Computed values

Q: What does GGA-PBE give for Ce2ZrO6 (space group P-3m1) (-0.8% biaxial strain in the (0001) plane)?
A: The strain energy is 1.446 meV per atom and the mean in-plane stress σ_∥ (positive = tensile) is -2.031 GPa.

Task: estimate the GGA-PBE result for Ti4CP2 (space group #189).
Answer: DOS within ~0.4 eV of E_F 0.649 states/eV per atom

Task: estimate the HSEsol result for a 2D form of aurous bromide (in-plane uniaxial ε = +6%, ⊥ shortest lattice translation).
Answer: calculated lowest direct band-gap energy E_dir 3.047 eV

Task: estimate the r²SCAN result for Zn3CdMg2O6 (space group #8) (under uniaxial strain of -0.75% in the [001] direction).
Answer: strain energy 0.231 meV per atom and axial stress under uniaxial loading (tensile positive) -0.781 GPa

Task: estimate the PBE+U result for AlNiCuF6 (space group #150).
Answer: V/N 11.5 Å3/atom

Task: estimate the LDA result for Hf2SnSiO8 (space group I-4m2).
Answer: hole effective mass (harmonic mean over directions) 3.211 m0

Task: estimate the PBE+U result for MnCrCd2F10 (space group #14).
Answer: lattice parameter along the a axis 7.877 Å, b 6.461 Å, unit-cell parameter c 9.048 Å and conventional-cell β 115.7 degrees

Task: estimate the WC result for TaTi (space group #221) (remark: doubtful: it includes the strain energy of another functional's geometry).
Answer: energy relative to the P-6m2 phase -51.09 meV per atom

Q: What does GGA-PBEsol give for a 2D form of Ge2Bi3SbTe8 (strained +1.5% along both in-plane axes)?
A: The average nearest-neighbor distance ⟨d_NN⟩ is 2.997 Å, the height difference Δz between the highest and lowest atoms is 10.76 Å, the d_min(Bi–first shell) is 3.038 Å and the longest Bi–X distance (X = first-shell neighbor) is 3.251 Å.

Q: What does GGA-PBE give for NbTa (space group #166)?
A: The DOS within ~0.2 eV of E_F is 1.377 states/eV per atom and the average electron speed at the Fermi level is 4.668 10⁵ m/s.

Task: estimate the GGA-PBE result for Na3SI (space group Pm-3m) (started as R32).
Answer: V/N 30.3 Å3/atom

Q: What does GGA-PBE give for a 2D form of MoW2Te2SSe3?
A: The lattice parameter along the a axis is 3.374 Å, the b is 17.43 Å, the average nearest-neighbor distance ⟨d_NN⟩ is 2.544 Å, the height difference Δz between the highest and lowest atoms is 3.893 Å, the d_min(Se–first shell) is 2.538 Å and the longest Se–X distance (X = first-shell neighbor) is 2.560 Å.

Task: estimate the AM05 result for CaLiP (space group #189) ((0001) biaxial strain, ε = +1%).
Answer: V/N 19.3 Å3/atom

Task: estimate the MACE-MPA-0 (machine-learned potential) result for WGe2 (space group I4/mmm) (remark: doubtful: it includes the strain energy of another functional's geometry).
Answer: ΔH_f 0.05 eV/atom

Q: What does rev-vdW-DF2 give for Mo3WTe8 (space group #44) ((001) in-plane biaxial strain of -3.6%, no out-of-plane cell relaxation)?
A: The CBM effective mass is 0.42 m0.

Task: estimate the LDA result for Ag2Au2PdSb (space group #115).
Answer: DOS within ~0.2 eV of E_F 0.413 states/eV per atom

Task: estimate the rev-vdW-DF2 result for ZnSnO2 (space group #8).
Answer: average distance from the Zn site to its 2 nearest neighbors 1.947 Å

Q: What does PET-OMat-S (machine-learned potential) give for MoTiSr3O7 (space group #107) ((100) biaxial strain, ε = +3%)?
A: The V/N is 14.3 Å3/atom.

Q: What does GGA-PBEsol give for PdCoFe2 (space group #123)?
A: The lattice parameter along the a axis is 2.702 Å, the unit-cell parameter c is 6.689 Å, the ρ_calc is 9.422 g/cm^3, the average nearest-neighbor distance ⟨d_NN⟩ is 2.486 Å, the d_min(Co–first shell) is 2.431 Å and the longest Co–X distance (X = first-shell neighbor) is 2.702 Å.

Q: What does LDA give for PtPdTe4 (space group P21/c) (remark: doubtful: it includes the strain energy of another functional's geometry)?
A: The ΔH_f is -0.26 eV/atom.

Q: What does GGA-PBE give for a 2D form of CoFeTe2 (strained +2.25% along both in-plane axes) (remark: doubtful)?
A: The work function Φ is 3.94 eV.

Q: What does CHGNet 0.3.0 (machine-learned potential) give for ZrHf3O8 (space group #111) ((001) biaxial strain, ε = +0.8%)?
A: The V/N is 11.5 Å3/atom.

Q: What does GGA-PBE give for cubic scandium sesquioxide (space group #206) (+2.25% shear, axes [001] and [110])?
A: The CBM effective mass is 1.15 m0.

Experiment gives AlF3 (hexagonal, R-3c) a formation enthalpy of -1504.1 kJ/mol (298 K).
Task: estimate the PET-MAD-S 1.6 (machine-learned potential) result for β-aluminium trifluoride.
Answer: ΔH_f -3.87 eV/atom